Simulation summary

1. 4H-SiC, Mg on the Si site adjacent to Cl on the C site, 4H polytype, charge 0, spin 1/2, on the hexagonal site of C and the quasi-cubic site of Si, about C1 symmetry, nucleus: Cl with 3 Si at 2.21 to 2.47 Å and 1 Mg at 2.32 Å, part of the defect, 2.47 Å from the atom with the most spin: r2SCAN on HSE06 geometries (remark: the isotropic part lacks core polarization; in a test radical the isotropic part was over 25% off the all-electron value) a$_{iso}$(³⁵Cl) 48.5 MHz, axial part b of the chlorine-35 hyperfine interaction (where A∥ = a + 2b) 1.48 MHz